Simulation summary

PtCoO2 delafossite by PBEsol => Drude plasma energy (mean over directions) 4.522 eV, Drude plasma energy (in the basal plane) 5.536 eV, resistivity times mean free path, ρλ (mean over directions) 19.92 10⁻¹⁶ Ω m², resistivity times mean free path, ρλ (in the basal plane) 13.30 10⁻¹⁶ Ω m²
cubic LaPb3 [Pm-3m] by PBEsol => Drude plasma energy (mean over directions) 6.601 eV, resistivity times mean free path, ρλ (mean over directions) 10.39 10⁻¹⁶ Ω m²
trigonal HfTe2 (hafnium ditelluride) [P-3m1] by PBE+D3(BJ) (remark: doubtful) => Drude plasma energy (mean over directions) 2.897 eV
B2 IrAl, under 8 GPa by LDA (VWN) => Drude plasma energy (mean over directions) 4.467 eV, resistivity times mean free path, ρλ (mean over directions) 22.50 10⁻¹⁶ Ω m²
orthorhombic TiTaRuCo [Pmmm] by PBEsol => Drude plasma energy (mean over directions) 4.627 eV, resistivity times mean free path, ρλ (mean over directions) 10.70 10⁻¹⁶ Ω m², Poisson's ratio (Hill average) 0.340, longitudinal speed of sound in a polycrystal 5.437 km/s, transverse speed of sound in a polycrystal 2.678 km/s, elastic Debye temperature 369.4 K
L12 MnPt3 [Pm-3m] by PBE => Drude plasma energy (mean over directions) 5.945 eV, resistivity times mean free path, ρλ (mean over directions) 7.737 10⁻¹⁶ Ω m²
Cu3Au-type NaPb3 by PBEsol => Drude plasma energy (mean over directions) 7.321 eV, resistivity times mean free path, ρλ (mean over directions) 9.578 10⁻¹⁶ Ω m²
cubic Ca3GeAs [Pm-3m] by PBE => Drude plasma energy (mean over directions) 2.166 eV, resistivity times mean free path, ρλ (mean over directions) 22.58 10⁻¹⁶ Ω m², Poisson's ratio (Hill average) 0.256, longitudinal speed of sound in a polycrystal 4.641 km/s, transverse speed of sound in a polycrystal 2.659 km/s, elastic Debye temperature 273.2 K